DFT results

amorphous mixed oxide of indium, gallium and zinc in the atomic proportions 5:1:3, O atom (bonded to 2 In and 1 Zn at 1.95 to 2.14 Å), quenched, defect-free, sample ID 2 / r2SCAN with semicore states (remark: such values missed their lab check; a learned potential made the glass) / ¹⁷O C_Q: 4.51 MHz
amorphous indium-gallium oxide (1:2 In:Ga), O atom (neighbours Ga at 1.83 Å (which has 4 O), In at 2.07 Å (4 O), In at 2.13 Å (6 O)), quenched, defect-free, sample ID 1 / r²SCAN (remark: not checked against measurements; a learned potential made the glass) / initial-state O 1s core-level shift (CLS) from the mean O binding energy in the defect-free film: 0.28 eV
polar orthorhombic (Pca21) ZrO2 with Sc on 12.5% of the cation sites and F on 6.25% of the anion sites, stress-free, one quasi-random Zr28Sc4O60F4 cell, uniform polarization reversal through the tetragonal structure / r2SCAN+rVV10 / mean anion displacement relative to the cations: 0.565 Å / mean effective charge of an anion over its switching displacement: -1.83 e
amorphous Si₃N₄ film surface with NH₂ and NH site densities of 4.3 and 4.3 nm⁻², respectively, reaction N-H* + Hf(NMe2)4 → N-Hf(NMe2)3* + HNMe2 (Hf(NMe2)4 = tetrakis(dimethylamido)hafnium) at a full inhibitor layer of 1,2,4-triazole (bound by triazole + NH2* → C2H2N3* + NH3; 3.4 per nm²), 1.16 nm² supercell / rev-vdW-DF2//r2SCAN+rVV10 (remark: not checked against measurements; its edge-sharing tetrahedra may be unusually reactive; one patch of a glass that a learned potential made; the slab has a lower form) / E(adsorbed products) − E(separated reactants): 0.44 eV / ΔE_rxn (separated reactants → separated products): -0.16 eV
Ir (Fm3̄m), tensile axis [100], superimposed isotropic tension held at 2 GPa, remaining stresses relaxed, with the hydrostatically expanded crystal as the stress and strain reference / r²SCAN (remark: past the first instability in r2SCAN) / transverse strain ε_[010] under an applied tensile strain of 27.5%: -5.4 % / transverse strain ε_[010] under an applied tensile strain of 30%: -5.8 %
reduced-density amorphous InGaZnO₄ (ρ = 4.75 g cm⁻³), O atom (bonded to 1 In and 2 Zn; 3.36 Å from the defect) at an O vacancy (charge 0; the missing O was bonded to 1 In and 2 Zn; nearest metals In at 2.0 Å, Zn at 2.2 Å, Zn at 2.6 Å, Ga at 3.1 Å and Ga at 3.3 Å) / LAK on r2SCAN geometries (remark: such values missed their lab check; a learned potential made the glass; includes a lasting rearrangement of the glass) / ¹⁷O C_Q: 3.70 MHz
GeO2 on Ge(110), Ge atom (bonded to 1 H at 1.51 Å and 3 O at 1.74 to 1.77 Å; 2.0 Å into the amorphous GeO2 from the interface) in a stack / HSE06 ΔSCF (remark: atoms' shifts narrowly missed their lab check; one small model of the interface; includes this model's interface dipole) / Ge 2p XPS peak shift towards higher binding energy from the average position inside the elemental germanium: 1.53 eV
SiO₂/Ge(001) stack, model's 4 O atoms bonded to two Ge in the amorphous SiO2 in a stack / PBEsol on HSE06 geometries (remark: atoms' shifts narrowly missed their lab check; one small model of the interface) / mean initial-state O 1s binding energy shift relative to the average in the amorphous SiO₂ interior: 0.06 eV / min ΔEB(O 1s, initial state) relative to the amorphous SiO₂ interior mean: -0.04 eV / maximum initial-state O 1s core-level shift relative to the mean line inside the amorphous SiO₂: 0.12 eV
gaseous Co(CO)3⁺, triplet, cation of: tricarbonylcobalt / ωB97X-D3(BJ) / charge on the Co atom from Hirshfeld population analysis (HPA): 0.35 e / lowest carbonyl ligand Hirshfeld charge q(CO): 0.20 e / highest sum of the C and O Hirshfeld charges within one carbonyl ligand: 0.23 e / Hirshfeld Nα − Nβ for the Co atom: 1.94 / min. Hirshfeld spin pop., single carbonyl ligand: 0.01 / max. Hirshfeld spin population per carbonyl ligand: 0.03
cyclo[CH(SiI₂)CHCHCHCH]* → cyclo[CH(SiI)CHCHCHCH]* + I* on the Si-terminated (111) surface of CoSi₂ / harmonic transition-state theory on RPBE//rev-vdW-DF2 (remark: the saddle has no imaginary mode on a rigid slab) / log10(k1/s⁻¹), forward step, T = 200 °C: 13.0 / log10(k1/s⁻¹), forward step, T = 300 °C: 13.1 / log10(k1/s⁻¹), forward step, T = 400 °C: 13.1 / log10(k_rev/s⁻¹) at 300 °C, per site at unit coverages: 8.1
methylated a-SiO₂ representing SiOCH, with surface densities of 2.8 nm⁻² for Si-CH₃ and 1.4 nm⁻² for OH, reaction C-H* + RuO4 → C-(RuO4·H)* at a full inhibitor layer of butyltrihydroxysilane (bound by Si(nBu)(OH)3 → SiC4H11O3* + H*; 2.8 per nm²), 1.45 nm² supercell / optB88-vdW//r2SCAN+rVV10 (remark: not checked against measurements; an unconfirmed saddle; one patch of a glass that a learned potential made; the slab may have a lower form) / apparent barrier (transition state vs. separated reactants): 0.96 eV / Ea from the adsorbed state: 1.56 eV / change in transition-state energy on inhibition, inhibited minus uninhibited, most favourable site on each surface: 0.28 eV
N_O in amorphous In-Ga-Zn-O (In:Ga:Zn = 1:1:4), at the oxygen position bound to zinc at 1.91, 1.95 and 1.96 Å and to indium at 2.18 Å before defect formation / r²SCAN (remark: a learned potential made the glass; not checked against measurements, and a related check on crystals missed; the RPA puts such levels lower in energy; one site in one model; in a larger cell the conduction band may take its electrons) / (+/-) charge transition level below the CBM: 0.58 eV
NdGaO₃ (perovskite), Pnma, stress-free, axes apc ≤ bpc ≤ cpc / PBEsol / lattice parameter a: 3.852 Å / lattice parameter b: 3.870 Å / lattice constant c: 3.870 Å / volume per f.u.: 57.68 Å3
atomic oxygen on the bare Pd(111) surface, coverage of 0.95 nm⁻² / RPA@PBEsol//r2SCAN+rVV10 / adsorption energy E_ads (negative = exothermic): -3.70 eV
Y- and Ta-codoped o-Hf₀.₅Zr₀.₅O₂ (Pca2₁), Y at 6.25% and Ta at 6.25% of the cation sublattice, (001)-oriented film, ε = +2% (biaxial), one Hf₁₄Zr₁₄Y₂Ta₂O₆₄ special quasirandom structure, monodomain, x1 along the long cell axis, x3 along P referenced to fluorite / PBEsol (remark: not checked against measurements) / piezoelectric constant e33: -2.15 C m⁻² / piezoelectric constant e31: -3.11 C m⁻² / piezoelectric constant e32: -1.99 C m⁻² / piezoelectric constant e15: -0.60 C m⁻² / piezoelectric constant e24: 0.52 C m⁻²
Ge-doped tetragonal Hf₀.₅Zr₀.₅O₂ (P42/nmc) with 6.25% of the cation sites substituted, εxx = εyy = -1% referred to the polar phase's (001) plane, this phase's own lowest-energy orientation, one SQS realization, Hf₁₅Zr₁₅Ge₂O₆₄ / r2SCAN+rVV10 (remark: not checked against measurements) / average high-frequency dielectric constant ε∞: 4.85
amorphous indium-zinc oxide (1:1 In:Zn), O atom (neighbours Zn at 1.96 Å (which has 4 O), In at 2.04 Å (5 O), In at 2.14 Å (5 O); 3.66 Å from the defect) at an O vacancy holding two H (charge +1; as two H on metals; the missing O was bonded to 2 In and 1 Zn; nearest metals Zn at 1.8 Å, In at 2.1 Å, In at 2.2 Å, In at 3.2 Å and In at 3.4 Å) / HSE06 on r2SCAN geometries (remark: a learned potential made the glass; the structure isn't a minimum in HSE06; this form is never the stable one in HSE06) / s-projected atomic spin population (PAW sphere): 0.001 electrons / p-projected spin density integrated over the atomic PAW sphere: 0.040 electrons
amorphous indium-gallium oxide (1:5 In:Ga), Ga atom (neighbours O at 1.86, 1.89 and 1.89 Å; nearest metal Ga at 2.86 Å; 1.94 Å from the defect) with the most spin in its sphere at an O vacancy holding one H (charge 0; as H on metal; the missing O was bonded to 3 Ga; nearest metals Ga at 1.9 Å, Ga at 1.9 Å, Ga at 2.0 Å, Ga at 3.1 Å and Ga at 3.6 Å) / LAK on r2SCAN geometries (remark: a learned potential made the glass; this form is never the stable one in HSE06) / s-projected atomic spin population (PAW sphere): 0.204 electrons / p-projected spin density integrated over the atomic PAW sphere: 0.151 electrons / local d spin magnetization in the PAW sphere: -0.007 electrons
MeOH adsorbed on Si(100)-(2×1), with one OH and one H on each dimer, and every OH on the same side of the row, coverage 0.85 per nm², intact / RPBE-D3//r2SCAN+rVV10 (remark: not checked against measurements) / adsorption energy E_ads (negative = exothermic): -0.65 eV
amorphous In-Ga-Zn oxide (In:Ga:Zn = 1:3:2), O atom (neighbours Ga at 1.86 Å (which has 3 O), Ga at 1.89 Å (4 O), In at 2.24 Å (5 O); 3.12 Å from the defect) at an O vacancy (charge +1; the missing O was bonded to 1 In, 1 Ga and 1 Zn; nearest metals Ga at 1.7 Å, Zn at 2.0 Å, In at 2.5 Å, Ga at 3.1 Å and In at 3.5 Å) / r²SCAN (remark: not checked against measurements; a learned potential made the glass; this form is never the stable one in HSE06) / oxygen-17 isotropic hyperfine coupling (HFC): -48.8 MHz / ¹⁷O hyperfine principal value (smallest in magnitude): -34.1 MHz / ¹⁷O hyperfine principal value (intermediate in magnitude): -34.5 MHz / oxygen-17 principal hyperfine parameter A of largest magnitude: -77.8 MHz
gaseous FNO2, name: nitryl fluoride / ωB97X-D3(BJ) / central atom–ligand distance d(N–O): 1.174 Å / N–F interatomic distance: 1.438 Å / θ(F–N–O): 112 deg / θ(O–N–O): 135 deg
bare (110) face of molybdenum, reaction RuCpEt(CO)2 → Ru(C5H5)(CO)2* + Et* (RuCpEt(CO)2 = dicarbonyl(cyclopentadienyl)(ethyl)ruthenium), surface cell area 1.12 nm², p = 10 Pa / transition-state theory on rev-vdW-DF2//r2SCAN+rVV10 (remark: this method missed its lab check on sticking probabilities; with estimated vibrations) / log10(r_net / s⁻¹) per site at 150 °C, competing reactions neglected: 4.2 / log10(r_net / s⁻¹) per site at 250 °C, competing reactions neglected: 4.2 / log10(r_net / s⁻¹) per site at 350 °C, competing reactions neglected: 4.1 / log10(r_net / s⁻¹) per site at 450 °C, competing reactions neglected: 4.1
bare (111) face of copper, reaction Ru(tmm)(CO)3 → Ru(tmm)(CO)2* + CO* (Ru(tmm)(CO)3 = tricarbonyl(trimethylenemethane)ruthenium) at a full inhibitor layer of methanesulfonic acid (bound by MeSO3H → CH3SO3* + ½ H2; 5.4 per nm²), 1.48 nm² supercell / r2SCAN+rVV10 (remark: a surface atom is drawn up, over an unknown barrier; an unconfirmed saddle; the inhibitors move aside, over an unknown barrier; the reference layer relaxed to a lower form) / net Bader charge of the reacting Cu atom at the TS: 0.89 e / net Bader charge of the reacting Ru atom at the TS: 0.81 e / net Bader charge of the reacting C atom at the TS: 1.06 e
H-covered 4H-SiC(000-1), reaction SiCl2(g) + H* → SiHCl2* (insertion in a surface bond) at a surface C atom, 0.98 nm² cell / transition-state theory on HSE06-D3(BJ)//r2SCAN+rVV10 (remark: not checked against measurements) / log10 of the gas-surface reaction rate in s⁻¹ per free site at a reactant gas pressure of 1 Torr and 1100 °C: -2.6 / log10 of the gas-surface reaction rate in s⁻¹ per free site at a reactant gas pressure of 1 Torr and 1350 °C: -1.8 / log10 of the gas-surface reaction rate in s⁻¹ per free site at a reactant gas pressure of 1 Torr and 1600 °C: -1.1 / log10(k/s⁻¹) from the adsorbed state at 1100 °C: 5.7 / log10(k/s⁻¹) from the adsorbed state at 1350 °C: 6.7 / log10(k/s⁻¹) from the adsorbed state at 1600 °C: 7.5